DFT results

TiHf$_2$Se$_6$ (C2/m) was studied in rVV10, where its formation energy equals -1.20 eV per atom.
Within optB88-vdW, SrAu2P (I-4m2) is found to have a density of states within about 0.2 eV of the Fermi level of 0.496 states/eV per atom and a mean Fermi velocity of 3.832 10⁵ m/s.
Within PBEsol, InNi$_4$Sc (Cmmm) is found to have a volume of 14.1 Å³ per atom.
Within PET-OMAD-S (machine-learned potential), CaSrNI (P6$_3$mc) is found to have an elastic constant C44 of 25.65 GPa, a Poisson's ratio (Hill average) of 0.245, a longitudinal speed of sound in a polycrystal of 4.377 km/s, a transverse speed of sound in a polycrystal of 2.545 km/s and an elastic Debye temperature of 291.6 K.
ordered K$_{0.5}$Rb$_{0.5}$HI$_2$ (I422) was studied in HSE06, where its computed band gap equals 4.75 eV.
Within HSE06, PtY$_2$Si (Amm2) is found to have a formation energy of -1.17 eV per atom.
Within r2SCAN, ordered MgS$_{0.8}$Te$_{0.2}$ (R3m) (remark: without LO-TO splitting) is found to have a highest zone-center phonon of 404 cm⁻¹.
ordered In$_{0.5}$Ga$_{0.5}$P$_{0.25}$Sb$_{0.75}$ (Cm) (under 6 GPa) was studied in r2SCAN, where its lowest optical phonon at the zone centre (negative if imaginary) equals 30.94 cm⁻¹.